DFT results

1. isolated Hf(ads) at step B (triangular microfacet) of Al(111): DFT (PBEsol) (remark: the same calculation in r2SCAN+rVV10 missed its lab check on barriers; the adatom is metastable, as it's lower once it enters or rearranges the surface) diffusion barrier for hops on the terrace above the step 0.210 eV, step-edge diffusion barrier (hopping along the step's foot) 0.164 eV, energy barrier for an adatom at the upper step edge to hop down to the lower terrace 1.006 eV, EES (hopping), descent saddle relative to terrace saddle 1.010 eV, step-down diffusion barrier via atomic exchange, relative to the upper-edge site 0.025 eV, Ehrlich-Schwoebel (ES) barrier, exchange mechanism, as descent saddle minus terrace saddle 0.029 eV